Relaxed structures from a DFT study of the aqueous equilibrium [GaBr(H2O)5]²⁺ + Br⁻ ⇌ [GaBr2(H2O)4]⁺ + H2O

They can include metastable forms and fragments. Learned potentials proposed many of the starting structures.

A dissolved species (2 Br, 1 Ga, 8 H and 4 O atoms, charge +1, singlet), relaxed in B3LYP-D4 in a continuum of water:
15
pbc="F F F"
Ga -0.148 0.574 -0.372
Br -0.473 2.853 0.406
Br -0.456 0.804 -2.772
O 0.152 -1.486 -0.621
O -2.135 0.063 -0.026
O 1.921 0.788 -0.495
O 0.244 -0.019 1.603
H 0.989 -1.829 -0.26
H 0.114 -1.786 -1.546
H -2.433 0.196 0.891
H -2.375 -0.855 -0.249
H 2.375 0.166 -1.091
H 2.381 0.715 0.36
H -0.193 -0.838 1.896
H 0.037 0.653 2.277

A dissolved species (2 Br, 1 Ga, 6 H and 3 O atoms, charge +1, singlet), relaxed in B3LYP-D4 in a continuum of water:
12
pbc="F F F"
Ga 0.432 -0.415 -0.196
Br 2.547 0.542 -0.539
Br -0.057 -2.684 -0.524
O 0.809 -0.692 1.846
O -0.217 0.094 -2.119
O -1.072 0.725 0.41
H -1.373 1.437 -0.184
H 0.095 -1.088 2.378
H -0.083 1.018 -2.398
H -1.144 -0.116 -2.333
H 1.104 0.092 2.344
H -1.04 1.088 1.314

A dissolved species (2 Br, 1 Ga, 8 H and 4 O atoms, charge +1, singlet), relaxed in B3LYP-D4 in a continuum of water:
15
pbc="F F F"
Ga -0.455 0.095 -0.519
Br -2.536 1.347 -0.524
Br -0.365 -0.73 -2.804
O 0.688 1.785 -0.91
O -1.32 -1.656 0.177
O -0.232 0.515 1.523
O 1.42 -0.772 -0.148
H 0.652 0.818 1.798
H -1.297 -1.755 1.145
H 0.386 2.608 -0.486
H 1.776 -1.293 -0.889
H 1.627 1.69 -0.671
H 1.47 -1.349 0.635
H -0.954 -2.481 -0.188
H -0.86 1.177 1.861

A dissolved species with 12 outer waters (2 Br, 1 Ga, 32 H and 16 O atoms, charge +1, singlet), relaxed in B3LYP-D4 in a continuum of water:
51
pbc="F F F"
Ga -0.938 1.075 1.221
Br -2.652 2.7 0.543
Br 0.985 2.676 1.51
O -1.391 1.294 3.193
O -0.409 0.664 -0.694
O 0.28 -0.48 1.839
O -2.331 -0.481 1.111
H 0.526 0.313 -0.792
H 1.26 -0.346 1.79
H -1.896 -1.321 0.833
H -0.608 1.156 3.795
H -2.11 0.681 3.51
H -3.104 -0.367 0.482
H -1.005 0.003 -1.15
H 0.084 -1.333 1.371
O 1.083 -2.645 -1.671
H 1.568 -1.807 -1.453
H 1.755 -3.344 -1.688
O -0.179 -1.603 -3.981
H 0.373 -2.046 -3.301
H 0.119 -0.662 -3.973
O 2.023 3.851 -1.523
H 1.696 3.533 -0.657
H 2.646 4.562 -1.305
O -4.279 -0.425 -0.71
H -4.854 -1.199 -0.616
H -3.626 -0.675 -1.401
O -1.957 -1.136 -1.976
H -1.822 -1.919 -1.417
H -1.443 -1.329 -2.803
O -3.38 -0.433 3.721
H -3.195 -0.751 2.814
H -3.148 -1.173 4.303
O 2.93 1.626 -2.778
H 2.729 2.495 -2.346
H 3.786 1.723 -3.22
O 0.754 1.036 4.786
H 1.471 1.517 4.34
H 1.062 0.116 4.815
O -0.647 -2.587 0.434
H -0.022 -2.702 -0.329
H -0.721 -3.454 0.86
O 2.067 -0.237 -1.004
H 2.518 0.387 -1.624
H 2.536 -0.19 -0.143
O 0.387 1.102 -3.774
H -0.083 1.268 -2.941
H 1.33 1.269 -3.547
O 2.972 -0.188 1.611
H 3.312 0.657 1.947
H 3.548 -0.873 1.987
